Calculated properties

## UPS (P4/nmm), (100) surface, 3.7 Å film
DFT (PBEsol) results
workfunction: 4.40 eV

## monoclinic beryllium diphosphide(001) surface (C2/c, #15), 7.5 Å film
WC results
remark: doubtful: it includes the strain energy of another functional's geometry
surface formation energy: 1.44 J m⁻²

## La3ZnO6 (Cmc21), neutral La vacancy (site 1 of 2), 40-atom cell
HSE06 hybrid DFT results
electronic density of states near the Fermi level (within about 0.4 eV): 0.630 states/eV per atom

## orthorhombic scandium digermanide(100) surface (Cmcm, #63), 7.7 Å film
optB86b-vdW results
remark: doubtful: it includes the strain energy of another functional's geometry
surface formation energy: 1.56 J m⁻²

## monoclinic Ga₄Se₃S (Cm, #8), 2D sheet, 1 layer
r2SCAN+D4 results
remark: doubtful
orientationally averaged effective hole mass (harmonic average): 3.055 m_e

## Pt4Ag5 (I4/mmm), neutral Pt-on-Ag antisite (next to 6 Ag and 6 Pt), 27-atom cell, Ag-rich
optB88-vdW results
remark: doubtful: it includes the strain energy of another functional's geometry
defect formation enthalpy ΔHf: -0.04 eV

## zinc-blende GaN (F-43m)
DSH results
calculated width of the largest electronic gap close to EF: 3.493 eV
calculated energy of the lowest unoccupied state relative to the highest occupied state: 3.493 eV
experiment: band gap = 3.28 eV (zinc blende, direct)

## Ni3Sn (P63/mmc)
HSE06 hybrid DFT results
remark: doubtful: the average over energy may be far from the value at the Fermi level itself, and can even change the other way
electronic density of states near the Fermi level (within about 0.4 eV): 0.401 states/eV per atom

## hexagonal KZnP(11-20) surface (P6₃/mmc, #194), 10.1 Å film
GAM results
calculated smallest direct gap: 1.294 eV

## 4H hexagonal elemental silver
rVV10 results
electronic density of states near the Fermi level (within about 0.2 eV): 0.278 states/eV per atom
avg. Fermi velocity vF: 13.57 10⁵ m/s

## monoclinic Mg₂Y₆C(110) surface (C2/m, #12), 11.4 Å film
PET-MAD-S 1.6 (machine-learned potential) results
remark: doubtful
surface formation energy: 0.95 J m⁻²

## ZrTiSe2Te2 (P2/m), sheet, 3 layers
r2SCAN+D3(BJ) results
electronic density of states near the Fermi level (within about 0.2 eV): 0.222 states/eV per atom